DFT results

homogeneous gas reaction in which IrCl(CO)3 and SiH2I2 swap ligands to yield IrI(CO)3 and SiH2ClI by ωB97X-D3(BJ) → Ir-Cl distance (reacting bond in the first reactant) 2.33 Å, Ir-Cl Mayer bond order (reacting bond in the first reactant) 0.75, Hirshfeld charge on the Ir in the first reactant 0.00 e, Si-I distance (reacting bond in the second reactant) 2.41 Å, Si-I Mayer bond order (reacting bond in the second reactant) 1.18, Hirshfeld charge on the Si in the second reactant 0.24 e